* tetragonal ZnGaAl2 (111) in P4/mmm: r2SCAN+rVV10 surface energy per unit area 0.9 J/m2
* Chevrel-phase Mo3S4: r2SCAN, from the Fermi surface directionally averaged Drude plasma energy 1.66 eV
* Cs5GeBi2As in Pnma: HSE06 hybrid DFT volume per atom 46 A^3/atom
* WC-type TaAs: Boltzmann transport at a constant relaxation time (r2SCAN's bands fitted to HSE06's, with spin-orbit coupling) p-type Fermi surface complexity factor Nv*K* at 10²⁰ cm⁻³ and 600 K 2.7
* tetragonal MgGe4Te5 in I4: r2SCAN+rVV10 net magnetization 0.0 μB per atom
* mullite-type BiMn2O5, temperature: 300, mass of: Bi, mass: 114.8: Boltzmann equation in r2SCAN+U, with Bi's mass set to 114.8 (remark: without scattering by spins) κ_lat,b(300 K) from r²SCAN+U BTE calculations with the mass of one atomic species changed 5.72 W/m·K, lattice thermal conductivity along the c axis at 300 K (BTE, r2SCAN+U, one element's mass altered) 6.66 W/m·K
* rhombohedral MgTa2B6 in R-3m: r2SCAN meta-GGA density 9.19 g/cm³, decomposition energy ΔEd (compound minus competing phases) -76 meV per atom, energy of cohesion 6.72 eV per atom, DOS(EF) 0.08 per eV per atom
* CsPt9AgGeAs2 in Amm2: r2SCAN meta-GGA r2SCAN resistivity of a square wire of width 8 nm at 300 K 32.4 μΩ-cm